When interstitial aluminum in cubic MgZn<sub>3</sub>Se<sub>4</sub> (space group P-43m, no. 215) (an ordered alloy, in the growth that favours it most, with chemical potentials relative to the elements of -0.07 eV for Al) is calculated with r²SCAN with HSE06 band edges + a hydrogenic model with r²SCAN's band mass (remark: a lower state may be missing; not checked against measurements), the formation energy (charge 0, Fermi level at VBM) is 3.49 eV. When polar Pca2₁ Hf<sub>0.5</sub>Zr<sub>0.5</sub>O<sub>2</sub> with cation-site fractions of 6.25% Ba and 12.5% Ta (stress-free, one quasi-random Hf13Zr13Ta4Ba2O64 cell, uniform polarization reversal with the polar and spacer layers swapping roles) is calculated with r²SCAN+rVV10 (remark: not checked against measurements; another path to the same state is lower), the polarization switching barrier is 63.9 meV per formula unit. In the lab, Ge (cubic, Fd-3m) shows a work function of 4.8 eV (300 K). We ran r2SCAN on the (111) facet of cubic germanium (Ge) (space group Fd-3m, no. 227) (29.5 Å slab, relaxed in the 1×1 cell, cut between atomic planes 2.46 Å apart) and found that its vacuum work function is 4.5 eV. We ran r²SCAN+rVV10 on the band of the rock of NH2 bonded to Si (mixed with the Si-N stretch of NH2 bonded to Si; motion of the slab's own bonds; the higher in wavenumber of 2 such; 5 modes per cell) at the reacting site before the step N-MoF5* + NH3 → N-MoF4(NH2)* + HF (earlier: MoF6 binds at N-H and loses F as HF; one surface proton had also moved) on β-Si3N4(0001) with 6.0 NH2 and 6.0 NH per nm² (1.5 nm² cell) (remark: such values missed their lab check in r2SCAN+rVV10) and found that its position of the band's lowest-lying mode in the harmonic approximation is 848 cm⁻¹, its ω<sub>harm</sub> (highest mode of the band) is 913 cm⁻¹, its harmonic vibrational frequency for an electric field normal to the surface is 894 cm⁻¹ and its ω<sub>harm</sub> (E ∥ surface) is 868 cm⁻¹. We ran DD-PBE0 on HSE06 geometries on a pair made of scandium on the hafnium site and interstitial lithium in monoclinic hafnium(IV) oxide (charge +1, spin 1/2, about C1 symmetry, nucleus: O with 1 Li at 2.14 Å, 1 Sc at 2.19 Å and 2 Hf at 2.21 to 2.27 Å, with the most spin) and found that its ¹⁷O isotropic hyperfine coupling constant is -43.2 MHz, its anisotropic ¹⁷O hyperfine coupling constant b (A∥ = a + 2b) is -118 MHz, its e²qQ/h for ¹⁷O is -13.7 MHz and its net unpaired spin inside the atomic Voronoi polyhedron is 0.781 electrons. We ran r²SCAN on r²SCAN+rVV10 geometries on a C atom (bonded to H, 2 C and Hf; one of 10 alike) of intact adsorbed HfCp2Cl2 on pristine TiN(100) (coverage 0.86 per nm²) (remark: the hole is probably overscreened in this small cell; a charge-transfer final state, so the main line may lie higher) and found that its Bader charge of C with the core hole (hole charge included) is -1.30 e and its Bader electrons gained by the adsorbate upon core-hole creation (overestimates the charge transfer) is 1.00. We ran HSE06 on a pair made of hafnium on the zirconium site and silicon on the zirconium site in m-zirconium(IV) oxide (charge -1, spin 1/2, about C1 symmetry, nucleus: O with 1 Si at 1.67 Å and 2 Zr at 2.12 to 2.20 Å, 1.67 Å from the atom with the most spin) and found that its ¹⁷O A-tensor eigenvalue of smallest magnitude is -41.0 MHz, its ¹⁷O A-tensor eigenvalue of intermediate magnitude is -41.9 MHz, its largest-magnitude principal value of the ¹⁷O hyperfine tensor is -69.9 MHz and its core correction A<sub>1c</sub> to the ¹⁷O Fermi-contact hyperfine coupling is 6.82 MHz. When a C atom (in C5H7NiO2; bonded to H and 2 C) of the adsorbed product of the step O-H* + Ni(acac)2 → O-Ni(acac)* + Hacac on OH-terminated α-cristobalite SiO<sub>2</sub>(101) bearing 4.9 single Si–OH groups per square nanometer (coverage 0.61 per nm²) is calculated with r²SCAN on r²SCAN+rVV10 geometries (remark: the product may have lower forms), the initial-state Bader charge of C (no core hole) is 0.15 e, the Bader charge of C with the core hole (hole charge included) is -1.24 e and the Bader electrons gained by the adsorbate upon core-hole creation (overestimates the charge transfer) is 0.14. We ran PBEsol on HSE06 geometries on technetium on the magnesium site in magnesium monoxide (MgO) (charge +3, spin 1, about D4h symmetry, nucleus: Mg with 6 O at 2.03 to 2.18 Å, 3.06 Å from the atom with the most spin, mean of 8 alike) (remark: the isotropic part lacks core polarization) and found that its isotropic HFCC of magnesium-25 is -1.44 MHz and its ²⁵Mg axial hyperfine parameter b (A∥ = a + 2b) is -0.23 MHz. When a Ga atom (bonded to 5 O at 1.89 to 2.29 Å) in amorphous ternary oxide containing indium and gallium in a mole ratio of 1 to 5 (defect-free, quenched sample 8) is calculated with HSE06 on r²SCAN geometries (remark: such values missed their lab check; a learned potential made the glass), the ⁷¹Ga quadrupole coupling C_Q (eQV_zz/h) is -15.1 MHz. We ran r²SCAN-D4/SMD//B3LYP-D4 with 12 explicit outer waters on the aqueous equilibrium [Pd(CH3N5)(OH)(H2O)2]⁺ ⇌ [Pd(CH2N5)(OH)(H2O)2] + H⁺ (ligand, in any protonation state: 5-aminotetrazolate) (remark: the same calculation in ωB97M-V/SMD missed its lab check; the method's mean absolute error on like measurements is 2.6 log units) and found that its acidity constant pK_a at 25 °C is 4.2. We ran PBEsol on diffusion of the pair of substitutional Sb and a vacancy on Si sites in bulk C54 TiSi2 (remark: the same calculation in r2SCAN missed its lab check) and found that its activation barrier for migration is 1.01 eV. We ran HSE06 on a pair made of aluminum on the germanium site and interstitial hydrogen in alpha-quartz germanium(IV) oxide (charge +1, spin 1/2, about C1 symmetry, nucleus: Ge with 4 O at 1.72 to 1.83 Å, 1.83 Å from the atom with the most spin) (remark: HSE06, which gave the structure, may spread the hole too far; the isotropic part lacks core polarization) and found that its isotropic component of the germanium-73 hyperfine tensor is 12.1 MHz and its ⁷³Ge dipolar hyperfine constant T (A∥ = a<sub>iso</sub> + 2T) is 0.35 MHz. When Fe on Ga's site next to Sn on Ga's site in beta-Ga2O3 (space group C2/m) (in its lowest form at each charge) is calculated with r2SCAN (remark: not checked against measurements), the (0/+) defect level above the top of the valence band is 2.76 eV, the rate of change with pressure of E<sub>T</sub> − E<sub>V</sub> for the (+1/0) level is 17 meV/GPa and the pressure coefficient of the depth of the (+1/0) charge transition level below the conduction band edge is 28 meV/GPa. When an O atom (bonded to 1 In, 2 Ga and 1 Zn; to 1 In, 1 Ga and 1 Zn without the defect; 3.70 Å from the defect) at an O vacancy holding one H (charge -1; as H on metal; the missing O was bonded to 2 Ga and 2 Zn; nearest metals Ga at 1.8 Å, Zn at 2.2 Å, Ga at 2.4 Å, Zn at 3.3 Å and Ga at 3.6 Å) in a-InGaZnO (In:Ga:Zn = 1:3:2) is calculated with r2SCAN (remark: not checked against measurements; a learned potential made the glass; metals trap two of the electrons, and in HSE06 such forms are almost never as stable as charge +1; without the cell's charged background, about 0.2 eV higher per unit of positive charge; with the core hole its sign may differ), the initial-state contribution to the O 1s binding energy shift from the average over O atoms in the defect-free film is 0.17 eV and the initial-state contribution to the O 1s binding energy shift, referenced to the same atom with no defect present is 0.28 eV. We ran RPBE//rev-vdW-DF2 on the reaction Al(hfac)Cl* → AlCl* + hfac* on Al/Cu-terminated θ-CuAl2(101) (hfac: hexafluoroacetylacetonate) (remark: this method puts whole depositions too far uphill; the surface itself rearranges) and found that its energy change of the surface reaction, each species adsorbed on its own is 1.03 eV. We ran RPBE//rev-vdW-DF2 on CH<sub>3</sub>CH<sub>2</sub>I* dissociation to C<sub>2</sub>H<sub>5</sub>* + I* on CO/Ru(0001) with 9.8 CO species/nm² (1.02 nm² cell) (remark: any barrier to entering the layer is left out) and found that its transition-state energy relative to the gas-phase reactant is 1.31 eV. We ran PBEsol on r²SCAN geometries on a single Ag impurity in organosilicate low-k glass (SiCOH) with one methyl group for each three Si (mean over cells' lowest sites) (remark: not checked against measurements; the glass is a bond-switching model) and found that its (0/+) defect level above the top of the valence band is 3.49 eV and its (−/0) defect level above the top of the valence band is 4.11 eV. We ran r²SCAN-D4//ωB97X-D3(BJ) on the gas-phase formation of Ta(CH<sub>3</sub>O)<sub>4</sub>Cl and CH<sub>3</sub>OH from Ta(CH<sub>3</sub>O)<sub>5</sub> and HCl by protonolysis (remark: the same calculation in ωB97M-V missed its lab check on transition metals' reaction enthalpies) and found that its reaction enthalpy ΔH<sub>r</sub> (298 K) is -31.1 kJ mol⁻¹. When the band of the antisymmetric deformation of GeH3 bonded to Ge (2 modes per cell) at the reacting site after the step Ge2H6(g) → Ge2H5* + H* (at the two atoms of one dimer (bare Si and bare Si)) on otherwise hydrogen-saturated 2×1 silicon (001) surface (2.4 nm² cell) is calculated with rev-vdW-DF2 (remark: the product may have lower forms), the mean harmonic wavenumber weighted by IR intensity is 849 cm⁻¹. We ran LDA on As-doped layered hexagonal GaN, held flat, with As on 4.17% of anion sites (stress-free, Ga48N46As2 cell) (remark: not checked against measurements) and found that its total energy difference with respect to the wurtzite phase is 510.6 meV per formula unit. When an O atom (bonded to 2 Ga and 1 Zn at 1.85 to 1.92 Å) in amorphous In-Ga-Zn oxide (In:Ga:Zn = 1:4:1) (defect-free, quenched sample 4) is calculated with HSE06 on r²SCAN geometries (remark: such values missed their lab check; a learned potential made the glass), the nuclear quadrupole coupling constant C_Q of ¹⁷O is 5.04 MHz. We ran TASK on an S vacancy near the interface of amorphous Al2O3 on monolayer MoS2 (1.5 Å into the monolayer MoS2 from interface 1, at a site bonded to 3 Mo) (remark: one site in one model; shallow levels aren't counted; a broken-symmetry spin state) and found that its lowest-energy charge state when the Fermi level lies at the monolayer MoS<sub>2</sub> valence-band edge is 0.00 e and its ground-state defect charge q with ε<sub>F</sub> at the monolayer MoS<sub>2</sub> conduction-band minimum is -1 e. We ran HSE06 ΔSCF on r²SCAN+rVV10 geometries on a surface Ti atom (bonded to 3 O, and to N of the adsorbate; 0.9 Å above the adsorbate-free surface's top heavy atom) beside the adsorbed product of the step Hf(NMe2)3* → Hf(NMe2)2* + NMe2* (earlier: Hf(NMe2)4 dissociates at its bond to NMe2) on clean anatase TiO<sub>2</sub>(101) (coverage 0.86 per nm²) (remark: its lab check passed, but had no case like this; its calibration, in a metal, may not carry over; the product may have lower forms; less sure, as electrons probably drifted into a level that the hole pulls down; less sure for a transition metal in a compound) and found that its Ti 2p3/2 binding energy (referenced to the vacuum level of the adsorbate-free surface, calibrated to one measured line) is 462.38 eV. When the phosphorus self-interstitial in gallium monophosphide (GaP) (net spin 0 μB at charge +1 and 1 μB at charge 0, in a metastable form at charge 0) is calculated with r2SCAN (remark: this method missed its lab check), the (0/+) defect level above the top of the valence band is 1.34 eV and the (0/+) defect level below the bottom of the conduction band is 0.51 eV. We ran RPBE on a single Rh adatom at an A step (with a square microfacet), with Si in every second site of its edge, of Rh(111) (remark: the same calculation in r2SCAN+rVV10 missed its lab check on barriers; the adatom is metastable, as it's lower once it enters or rearranges the surface; relaxed in another spin state, of nearly the same energy; the added element's arrangement is assumed) and found that its migration barrier on the upper terrace, by hopping is 0.128 eV, its activation energy for hopping down over the step edge, starting at the upper edge is 0.556 eV, its additional step-edge barrier for hopping down, taken as descent saddle energy minus terrace saddle energy is -0.319 eV, its activation energy for step descent via the exchange mechanism, starting at the upper edge is 0.094 eV and its ΔE<sub>ES</sub> for the exchange mechanism, E<sub>TS</sub>(descent) − E<sub>TS</sub>(terrace) is -0.781 eV. We ran PBE0-D4//rev-vdW-DF2 on gaseous Ga2(C6H14NO)2(Me)4 in the saturated vapor over solid Ga2(C6H14NO)2(Me)4 (C6H14NO has SMILES CC(C)N([O-])C(C)C) (molecular crystal, space group P-1, 1 formula unit per primitive cell, hypothetical packing copied from the Al analogue) (remark: the same calculation in rev-vdW-DF2 missed its lab check on differences between like compounds; melting and decomposition are ignored; this method overstates metal-organics' vapor pressures, on average over tenfold) and found that its gas-phase mole fraction at the 1 Torr saturation temperature is 1. When interstitial Cl in MoN (space group Pnma) (most stable site, Cl taken from Cl2 gas) is calculated with RPBE on rescaled r²SCAN geometries (remark: not checked against measurements; the defect's cell may have distorted, which slightly raises its energy; the small cell strains the interstitial, raising its energy), the heat of solution without zero-point correction is 5.99 eV and the solution energy including r2SCAN zero-point energy is 6.05 eV. We ran RPBE at r²SCAN's lattice on a pair made of nitrogen on the oxygen site and zinc on the indium site in bixbyite diindium trioxide (charge -1, C1 symmetry, local vibrational mode: the only one, mainly a stretch of In-N) (remark: its lab check passed, but had no case like this) and found that its ω<sub>harm</sub> is 671 cm⁻¹. We ran ωB97M-V/SMD//B3LYP-D4 with 12 explicit outer waters plus a DLPNO-CCSD(T) correction found without them on the reaction [Pb(C<sub>2</sub>H<sub>3</sub>N<sub>3</sub>)(H<sub>2</sub>O)<sub>5</sub>]²⁺ + C<sub>2</sub>H<sub>3</sub>N<sub>3</sub> ⇌ [Pb(C<sub>2</sub>H<sub>3</sub>N<sub>3</sub>)<sub>2</sub>(H<sub>2</sub>O)<sub>3</sub>]²⁺ + 2 H<sub>2</sub>O in aqueous solution (ligand, in any protonation state: 1,2,4-triazole) (remark: the same calculation in ωB97M-V/SMD missed its lab check; the method's mean absolute error on like measurements is 2.3 log units) and found that its decadic logarithm of the complexation constant at 25 °C is -0.5. We ran r2SCAN on Mn-doped Si (Fd-3m, 3.12 at.% substitutional Mn, 1.5×10²¹ cm⁻³) (periodic array of neutral dopants, at the undoped r2SCAN lattice) (remark: not checked against measurements) and found that its theoretical E<sub>g</sub>(strained) − E<sub>g</sub>(unstrained) for the dopant-induced lattice strain alone is 0.009 eV. When an O atom (bonded to 2 Ga and 1 Zn; 2.91 Å from the defect) at an O vacancy (charge 0; the missing O was bonded to 1 Ga and 2 Zn; nearest metals Ga at 1.5 Å, Zn at 1.5 Å, Zn at 1.8 Å, Ga at 3.1 Å and Zn at 3.2 Å) in amorphous ternary oxide containing gallium and zinc in a mole ratio of 1 to 5 is calculated with r2SCAN (remark: such values missed their lab check; a learned potential made the glass), the nuclear quadrupole coupling constant C_Q of ¹⁷O is 4.05 MHz and the electric field gradient asymmetry parameter is 0.88.